Ca2MgCrO6 (space group I4/m) was studied in r²SCAN (remark: doubtful), where its hole mass (harmonic mean over directions) equals 2.158 m_e.

Within PBEsol+D3, BaAu2SnSe4 (space group I222) is found to have a hole mass (harmonic mean over directions) of 0.492 m_e.

Within LDA, KLaO2 (space group P63/mmc) (remark: doubtful) is found to have a hole mass (harmonic mean over directions) of 1.759 m_e.

Hf3PtS3Se5 (space group P3m1) was studied in vdW-DF2, where its hole mass (harmonic mean over directions) equals 0.300 m_e.

Within r2SCAN+rVV10, Sr3As2P (space group P-62m) is found to have a hole mass (harmonic mean over directions) of 0.583 m_e.

Ca3ZnN2O (space group P4/mmm) was studied in GGA-PBEsol, where its hole mass (harmonic mean over directions) equals 0.649 m_e, its shear modulus (Hill average) equals 55.04 GPa, its Young's modulus (Hill average) equals 138.3 GPa, its elastic constant C11 equals 172.1 GPa and its elastic constant C12 equals 41.44 GPa.

Within GGA-PBEsol, MgAl2GeN4 (space group I-42m) (remark: doubtful) is found to have a hole mass (harmonic mean over directions) of 0.705 m_e.

ordered In0.2Ga0.6Al0.2As (space group Imm2) was studied in r²SCAN, where its hole mass (harmonic mean over directions) equals 0.138 m_e.